otherwise hydrogen-saturated 2×1 silicon (001) surface, band of the Ge-C stretch of CH3 bonded to Ge (mixed with the motion of the slab's own bonds; one mode per cell) at the reacting site after the step SiH3CH3(g) → SiH3* + CH3* (at the two atoms of one dimer (bare Ge and bare Ge)), 2.4 nm² cell by rev-vdW-DF2 (remark: not checked against measurements; the product may have lower forms) -> surface-normal component of the infrared intensity per cell 2.0 km/mol